First-principles data

SiCl₃_ads on rhodium (211) by rev-vdW-DF2 (remark: some starts fell apart, so it may be short-lived) -> d(Cl_ads–Rh_surf), shortest 2.52 Å, d(Si_ads–Rh_surf), shortest 2.31 Å, longest Cl–Si bond in the adsorbed species 2.25 Å
AlCl₄ adsorbed on RhAl(110) exposing both Al and Rh atoms by rev-vdW-DF2 (remark: some starts fell apart, so it may be short-lived) -> d(Cl_ads–Rh_surf), shortest 2.57 Å, d(Cl_ads–Al_surf), shortest 2.65 Å, longest Al–Cl bond in the adsorbed species 2.19 Å